Task: estimate the DFT (r2SCAN) result for the (210) surface of orthorhombic Y2TiO5 (Pnma).
Answer: γ_surf 0.91 J m-2

Task: estimate the DFT (r2SCAN) result for the (120) face of orthorhombic Mg2InSbN4 (Pmn21, no. 31).
Answer: γ_surf 1.41 J m-2

Task: estimate the r²SCAN+rVV10 result for the (101) face of tetragonal Ag2CuAsS4 (I-4, no. 82).
Answer: γ_surf 0.45 J m-2

Task: estimate the DFT (r2SCAN) result for the (104) surface of PrMn2Si2 (I4/mmm).
Answer: γ_surf 1.36 J m-2

Task: estimate the r²SCAN+rVV10 result for the (110) face of tetragonal Cu2InAlSe4 (I-4, no. 82).
Answer: γ_surf 0.69 J m-2

Q: What does DFT (r2SCAN) give for the (10-11) face of hexagonal Zr2GeTe (P63/mmc, no. 194)?
A: The γ_surf is 1.23 J m-2.

Q: What does DFT (r2SCAN) give for the (102) surface of Ti2Ge3Si (Amm2)?
A: The γ_surf is 1.25 J m-2.

Task: estimate the DFT (r2SCAN) result for the (312) face of tetragonal Sr5Ag2O8 (I4/mmm, no. 139).
Answer: γ_surf 1.06 J m-2

Task: estimate the r²SCAN+rVV10 result for the (11-21) surface of Cd5TeSe4 (P3m1).
Answer: γ_surf 0.45 J m-2

Q: What does DFT (r2SCAN) give for the (101) face of orthorhombic NbCuSi (Pnma, no. 62)?
A: The γ_surf is 2.33 J m-2.

Task: estimate the DFT (r2SCAN) result for the (110) face of orthorhombic Fe2Ni5Ga (Fmmm, no. 69).
Answer: γ_surf 1.95 J m-2

Task: estimate the r²SCAN+rVV10 result for the (102) surface of Ag2CuSbTe4 (I-42m).
Answer: γ_surf 0.34 J m-2

Task: estimate the r²SCAN+rVV10 result for the (210) face of cubic Mg3CdTe4 (P-43m, no. 215).
Answer: γ_surf 0.53 J m-2

Task: estimate the DFT (r2SCAN) result for the (110) face of orthorhombic Li2ZnF4 (Imma, no. 74) (remark: may be polar).
Answer: γ_surf 0.88 J m-2

Q: What does DFT-PBEsol give for the (110) face of tetragonal Ti3Si (P42/n, no. 86)?
A: The γ_surf is 2.13 J m-2.

Q: What does DFT (r2SCAN) give for the (110) face of cubic RbIr4Sb12 (Im-3, no. 204)?
A: The γ_surf is 0.84 J m-2.